Computed values

Compound; Symmetry; Case; Theory; Remark; Shortest Ga-As bond (at the Ga core) [Å]; Longest Ga-As bond (at the Ga core) [Å]; Ga-Ga bond length (at the Ga core) [Å]
GaAs; F-43m; 90° Shockley partial dislocation, Burgers vector 1/6⟨112⟩, line along ⟨110⟩, glide plane (111), core structure: glide set, with the double-period reconstruction, dipole array with cores 20 Å apart; r²SCAN; not checked against measurements; 2.40; 2.60; 2.47